DFT results

Calculations on B2NP (P-6m2, no. 187) with PET-MAD-S 1.6+D3(BJ) (machine-learned potential) yield a lowest optical phonon frequency at Γ (imaginary shown as negative) of -69.36 cm^-1.
Calculations on Li3Cd (Fm-3m, no. 225) with PBEsol yield a lowest optical phonon frequency at Γ (imaginary shown as negative) of 179.7 cm^-1.
Calculations on TlPbI3 (Pm-3m) with rSCAN yield a lowest optical phonon frequency at Γ (imaginary shown as negative) of -36.38 cm^-1.
With PET-OMAD-S (machine-learned potential), we obtain for SbBN2 (P3m1, no. 156) a lowest optical phonon frequency at Γ (imaginary shown as negative) of 169.6 cm^-1.